{"compound": "LaYCu6Ga4Rh4O24", "space_group": "#203", "method": "HSE", "calculated band gap E_g [eV]": 1.20}
{"compound": "BiSbO3", "space_group": "#33", "method": "r²SCAN", "calculated band gap E_g [eV]": 2.87}
{"compound": "CaNb2Se4", "space_group": "#57", "method": "HSE", "calculated band gap E_g [eV]": 1.02}
{"compound": "Ba4Sr3LaIr4Ta4O24", "space_group": "#215", "method": "r²SCAN", "calculated band gap E_g [eV]": 0.00}
{"compound": "PtGeO4", "space_group": "Cmmm", "method": "HSE", "calculated band gap E_g [eV]": 1.25}
{"compound": "YCuTh2O5Se", "space_group": "#129", "method": "DD-r2SCANH with spin-orbit coupling", "calculated band gap E_g [eV]": 2.99}
{"compound": "Ho2Te3", "space_group": "#12", "method": "HSE", "remark": "4f levels left out", "calculated band gap E_g [eV]": 1.34}
{"compound": "Bi3Al5O12", "space_group": "#230", "method": "HSE", "calculated band gap E_g [eV]": 4.38}